First-principles data

Formula  Space group  Case  Functional  Remark  ⁶⁹Ga nuclear quadrupole coupling eQV_zz/h [MHz]
β-Ga2O3  C2/m, #12  Ca_{Ga}–Li_{Ga}, charge -2, spin 1/2, on the Ga site with 4 O at a mean 1.84 Å and the Ga site with 6 O at a mean 2.00 Å, about C1 symmetry, nucleus: Ga with 4 O at 1.78 to 1.89 Å, 3.01 Å from the atom with the most spin  PBEsol on HSE06 geometries  the sign means little, as η is near 1  23.6